Simulation summary

compound, space group, system, functional, result
In2AsN, P-4m2, -, BLYP, volume 23.7 Å³/atom
In3PSb2, P3m1, "(11-20) surface, 4.5 Å film", PBE+D3, ionization potential 4.98 eV
InAlO3, R3m, -, MACE-MPA-0 (machine-learned potential), bulk modulus 178 GPa
InBiPCl, R3m, -, PBE+D3(BJ), volume 26.7 Å³/atom